DFT results

Heusler MnCo2Ge, -3% biaxial strain parallel to (001) by r2SCAN+rVV10 => atomic volume 11.1 Å³ per atom
La2AgIn3 (P3m1, No. 156) by HISS => atomic volume 27.8 Å³ per atom
RbOsF6 (R-3m, No. 166) by PBEsol => elastic constant C44 4.53 GPa, max. atomic spin moment m_s 1.587 μ_B, ν_VRH 0.304, polycrystalline longitudinal sound velocity 2.189 km/s, polycrystalline shear wave velocity 1.163 km/s, Debye temperature derived from elastic moduli 150.7 K
HgF2 (Pnma, No. 62), uniaxial strain ∥ [100]: +3% by HSE06 => frequency of the lowest Γ-point optical mode (negative values denote imaginary frequencies) 28.85 1/cm
SnPtS2SeTe (Cm, No. 8) by rVV10 => atomic volume 24.0 Å³ per atom
Sr4S3Se (Pm-3m) by PET-MAD-S 1.6+D3(BJ) (machine-learned potential) => atomic volume 28.0 Å³ per atom
KAgO2 (C2/m) by HSE06 => computed VBM–CBM gap 2.50 eV
ScAl3B8 (P6/mmm) by SCAN (remark: doubtful: it includes the strain energy of another functional's geometry) => ScB2–AlB2 mixing energy (P6/mmm endmembers as reference) 8.243 meV atom⁻¹
CaCuAgIn (F-43m) by PET-OMAD-S (machine-learned potential) => polycrystalline longitudinal sound velocity 3.573 km/s, polycrystalline shear wave velocity 1.631 km/s, Debye temperature derived from elastic moduli 203.8 K
3C-SiC (F-43m), -0.5% biaxial strain in the (111) plane by r²SCAN => cell parameter a 4.342 angstrom, volumetric mass density 3.254 g cm⁻³, mean NN distance 1.879 angstrom, shortest Si–neighbor distance in the first coordination shell 1.879 angstrom, longest Si–neighbour distance in the first coordination sphere 1.885 angstrom, ε_zz (z normal to the (111) plane) 0.088 % [measured: unstrained SiC (3C, F-43m): a = 4.36 Å (300 K), density 3.2 g/cm³ (300 K)]
CaYCu4 (F-43m, No. 216) by r2SCAN-L => ΔH_f -0.12 eV per atom
SnHfTa2S8 (P2/m, No. 10) by rVV10 => volumetric mass density 5.765 g cm⁻³, mean NN distance 2.517 angstrom, cell parameter a 6.366 angstrom, unit-cell parameter b 3.563 angstrom, length of lattice vector c 11.63 angstrom, interaxial angle β in the conventional cell 90.64 °
K2MgZnAs2 (P-4m2, No. 115) by PBEsol (remark: doubtful) => hole effective mass m_h* harmonically averaged over directions 0.482 mₑ
CaHfO3 (Cmcm, No. 63) by HSE06 => computed VBM–CBM gap 4.74 eV
LuRu2RhB2 (Cmmm, No. 65) by PBEsol => atomic volume 12.7 Å³ per atom
AlBP2 (Pmn21, No. 31), uniaxial strain ∥ [100]: +0.75% by r²SCAN => energy difference ΔE with respect to the unstrained lattice 0.552 meV atom⁻¹, uniaxial tensile stress (negative in compression) 1.557 GPa